- zincblende SiC, Ca$_\text{Si}$, q = -1, 1 unpaired spin, without phonon-carrier scattering: HSE06 (partly with r2SCAN force constants) + T-matrix and Boltzmann transport (remark: the same calculation in r2SCAN missed its lab check on dopants that give free carriers; the defect's scattering is probably a little low; leaves out scattering by the defect's spin or reorientation; may not be converged in the phonon mesh; rough, as it's largely extrapolated to long waves; from a small supercell, whose images affect the defect strongly) lattice thermal conductivity at 300 K (1e21 defects/cm³) 85.8 W/(m K)
- wurtzite AlN (P63mc), Ta on Al's site, charge +2, no free-carrier scattering, 1e20 defects/cm³, averaged over directions: HSE06 (partly with r2SCAN force constants) + T-matrix and Boltzmann transport (remark: the same calculation in r2SCAN missed its lab check on dopants that give free carriers; the defect's scattering is probably a little low) lattice thermal conductivity at 300 K (with only the defect's force-constant change) 234 W/(m K)
- C (Fd-3m), Ag on C's site, neutral, 3 unpaired electrons, 1e20 defects/cm³: HSE06 (partly with r2SCAN force constants) + T-matrix and Boltzmann transport (remark: the same calculation in r2SCAN missed its lab check; leaves out scattering by the defect's spin or reorientation; from a small supercell, whose images affect the defect strongly) lattice thermal conductivity at 300 K (free paths limited by boundaries to 20 nm) 64.2 W/(m K), lattice thermal conductivity at 300 K (free paths limited by boundaries to 100 nm) 178 W/(m K), lattice thermal conductivity at 300 K (free paths limited by boundaries to 1000 nm) 347 W/(m K)
- rhombohedral GaInZnO$_{4}$ (R3m, no. 160), Fe$_\text{Zn}$, ordered cell, q = +2, 4 unpaired spins, no phonon-electron scattering, n$_{def}$ = 1e20 cm⁻³, isotropic average: r2SCAN + T-matrix and Boltzmann transport (remark: this method missed its lab check on dopants that give free carriers; the defect's scattering is probably a little low; leaves out scattering by the defect's spin or reorientation; the real, disordered material conducts heat much less well) lattice thermal conductivity at 300 K (with only the defect's force-constant change) 20.9 W/(m K)
- alpha-Al$_{2}$O$_{3}$ (R$\bar{3}$c, no. 167), Cr$_\text{Al}$, defect conc. 1E20/cm³, zero charge, 3 unpaired e⁻, directional avg.: r2SCAN + T-matrix and Boltzmann transport (remark: this method missed its lab check; leaves out scattering by the defect's spin or reorientation) lattice thermal conductivity at 300 K (with only the defect's mass change) 37.0 W/(m K), lattice thermal conductivity at 300 K (with only the defect's force-constant change) 38.5 W/(m K)
- beta-Ga$_{2}$O$_{3}$ (C2/m, no. 12), N$_\text{O}$, 3-fold O site (bonded to 2 tetrahedral Ga), q = +1, off-site N, without phonon–carrier scattering, defect density 1e20 cm⁻³, orientational average: HSE06 (partly with r2SCAN force constants) + T-matrix and Boltzmann transport (remark: the same calculation in r2SCAN missed its lab check on dopants that give free carriers) lattice thermal conductivity at 300 K (with only the defect's mass change) 16.2 W/(m K)
- Si, Te$_\text{Si}$, charge state +2, free-carrier scattering neglected: HSE06 (partly with r2SCAN force constants) + T-matrix and Boltzmann transport (remark: the same calculation in r2SCAN missed its lab check on dopants that give free carriers; rough, as it's largely extrapolated to long waves) lattice thermal conductivity at 300 K (1e21 defects/cm³) 24.1 W/(m K)